{"compound": "amorphous HfO2 with 6.7 OH per nm²", "system": "reaction [I]* + HfCl4 → Cl* + [I]HfCl3* at a full inhibitor layer of iodoethane (bound by EtI → C2H5* + I*; 1.7 per nm²), less one molecule per cell,, 1.19 nm² cell, gas at 10 Pa", "method": "transition-state theory on HSE06-D3(BJ)//r2SCAN+rVV10", "remark": "not checked against measurements; in the adsorbed product the ligand only bridges to the surface; one patch of a glass that a learned potential made; the product can fall back, so it assumes a further step that takes 1 s; with estimated vibrations", "log10 of the net rate per site in s⁻¹ at 150 °C, for this reaction in the absence of competing ones": -13.4, "log10 of the net rate per site in s⁻¹ at 250 °C, for this reaction in the absence of competing ones": -8.3, "log10 of the net rate per site in s⁻¹ at 350 °C, for this reaction in the absence of competing ones": -5.4}
{"compound": "amorphous Si3N4 with 4.3 NH2 and 4.3 NH per nm²", "system": "reaction Mo(MeCp)(CO)2(NO) → Mo(MeCp)(CO)(NO)* + CO (Mo(MeCp)(CO)2(NO) = dicarbonyl(methylcyclopentadienyl)(nitrosyl)molybdenum) at a full inhibitor layer of acetylacetone (enol) (bound by Hacac + NH2* → C5H7O2* + NH3; 3.4 per nm²), less one molecule per cell,, 1.16 nm² cell, gas at 10 Pa", "method": "transition-state theory on r2SCAN+rVV10", "remark": "not checked against measurements; an unconfirmed saddle; its edge-sharing tetrahedra may be unusually reactive; one patch of a glass that a learned potential made; the slab has a lower form; with estimated vibrations", "log10 of the net rate per site in s⁻¹ at 150 °C, for this reaction in the absence of competing ones": -22.1, "log10 of the net rate per site in s⁻¹ at 250 °C, for this reaction in the absence of competing ones": -18.2, "log10 of the net rate per site in s⁻¹ at 350 °C, for this reaction in the absence of competing ones": -15.5}
{"compound": "OH-terminated amorphous SiO2 (4.1 OH nm⁻²)", "system": "reaction Ru(tmm)(CO)3 → Ru(tmm)(CO)2* + CO (Ru(tmm)(CO)3 = tricarbonyl(trimethylenemethane)ruthenium) at a full inhibitor layer of methanesulfonic acid (bound by MeSO3H + OH* → CH3SO3* + H2O; 3.4 per nm²), less one molecule per cell,, cell footprint 1.45 nm², gas pressure set to 10 Pa", "method": "transition-state theory on rev-vdW-DF2//r2SCAN+rVV10", "remark": "not checked against measurements; a product has no bond to the surface, and might desorb; one patch of a glass that a learned potential made; the slab has a lower form; with estimated vibrations", "log10 of the net rate per site in s⁻¹ at 150 °C, for this reaction in the absence of competing ones": -16.9, "log10 of the net rate per site in s⁻¹ at 250 °C, for this reaction in the absence of competing ones": -14.0, "log10 of the net rate per site in s⁻¹ at 350 °C, for this reaction in the absence of competing ones": -12.0}
{"compound": "amorphous Al2O3 with 7.2 OH per nm²", "system": "reaction MoCl5 → MoCl4* + Cl* at a full inhibitor layer of HCOOH (bound by HCOOH + OH* → CHO2* + H2O; 4.5 per nm²), less one molecule per cell,, 1.11 nm² cell, gas at 10 Pa", "method": "transition-state theory on optB88-vdW//r2SCAN+rVV10", "remark": "not checked against measurements; from a constrained structure, not a true saddle; one patch of a glass that a learned potential made; the product can fall back, so it assumes a further step that takes 1 s; the slab has a lower form; with estimated vibrations", "log10 of the net rate per site in s⁻¹ at 250 °C, for this reaction in the absence of competing ones": -19.2, "log10 of the net rate per site in s⁻¹ at 400 °C, for this reaction in the absence of competing ones": -16.6, "log10 of the net rate per site in s⁻¹ at 550 °C, for this reaction in the absence of competing ones": -16.1}
{"compound": "pristine Ru(0001)", "system": "reaction RuO4 → RuO3* + O* at a full inhibitor layer of butylphosphonic acid (bound by BuPO3H2 → PC4H10O3* + ½ H2; 5.7 per nm²), less one molecule per cell,, cell footprint 1.57 nm², gas pressure set to 10 Pa", "method": "transition-state theory on rev-vdW-DF2//r2SCAN+rVV10", "remark": "not checked against measurements; from a constrained structure, not a true saddle; other bonds change too; the adsorbed precursor is ionized, so this holds only at about one per cell; the rate leaves out the wait in a deeper state, so may be far too fast; the reference layer relaxed to a lower form; the top may be a constrained point on the way into the layer; with estimated vibrations", "log10 of the net rate per site in s⁻¹ at 150 °C, for this reaction in the absence of competing ones": 4.3, "log10 of the net rate per site in s⁻¹ at 250 °C, for this reaction in the absence of competing ones": 4.3, "log10 of the net rate per site in s⁻¹ at 350 °C, for this reaction in the absence of competing ones": 4.2}
{"compound": "pristine W(110)", "system": "reaction HfI4 → HfI3* + I* at a full inhibitor layer of butanal (bound by butanal → C4H7O* + ½ H2; 4.0 per nm²), cell footprint 1.48 nm², gas pressure set to 10 Pa", "method": "transition-state theory on r2SCAN+rVV10", "remark": "not checked against measurements; from a constrained structure, not a true saddle; the inhibitors move aside, over an unknown barrier; the product can fall back, so it assumes a further step that takes 1 s; with estimated vibrations", "log10 of the net rate per site in s⁻¹ at 150 °C, for this reaction in the absence of competing ones": -17.4, "log10 of the net rate per site in s⁻¹ at 250 °C, for this reaction in the absence of competing ones": -15.6, "log10 of the net rate per site in s⁻¹ at 350 °C, for this reaction in the absence of competing ones": -15.3}